Simulation summary

an optimally tuned hybrid (PBE-based) predicts that ilmenite-type NbLiO3 (space group R-3) has a short-range HFX fraction αSR (tuned) of 23.2 % and a Wannier function spread (tuning orbital) of 1.09 Å². HSE06 with spin–orbit coupling predicts that the Ga0.1875In0.8125P/Ga0.4375In0.5625As heterojunction, pseudomorphic on Ga0.4375In0.5625As(001) has a CBO (Ga0.4375In0.5625As − Ga0.1875In0.8125P) of -0.387 eV, a VBO (Ga0.1875In0.8125P − Ga0.4375In0.5625As) of -0.362 eV, a calculated Eg(In0.8125Ga0.1875P) of 1.35 eV and a calculated Eg(In0.5625Ga0.4375As) of 0.596 eV.